{"formula": "O8Ru3V", "sg": "Immm", "xc": "r2SCAN meta-GGA", "D(E) averaged from about 0.4 eV below to about 0.4 eV above EF [states/eV per atom]": 0.527}